* ZrTe (space group P-6m2): PBEsol min. optical phonon freq. at Γ (imag. as negative) 207.8 cm⁻¹
* wurtzite Si$_{0.5}$Ge$_{0.5}$ (space group P6$_3$mc, #186), -2.4% biaxial strain in the (0001) plane, other dimensions held: GFN1-xTB (tight binding) (remark: doubtful) conduction-band effective mass 0.35 m0